{"compound": "SrIn2Pb2", "space_group": "I4/mmm", "method": "DFT-PBEsol", "energy of formation [eV/atom]": -0.19}
{"compound": "YKSiS4", "space_group": "P21", "method": "r2SCAN+rVV10", "energy of formation [eV/atom]": -1.66}
{"compound": "HgGa4As4Se", "space_group": "R3m", "method": "r2SCAN+rVV10", "energy of formation [eV/atom]": -0.40}
{"compound": "AlMgB", "space_group": "F-43m", "method": "DFT-r2SCAN", "energy of formation [eV/atom]": 0.03}